Ni3Pt in #194, (20-21)-oriented surface
functional: r2SCAN
work function: 4.8 eV

Ta3Ge in #63, (1 1 2)-oriented surface
functional: r2SCAN
work function: 4.6 eV

InSn4 in #191, (11-20)-oriented surface
functional: r2SCAN
work function: 4.2 eV

AgPb3 in P4/mmm, (102) surface
functional: r2SCAN+rVV10
work function: 4.0 eV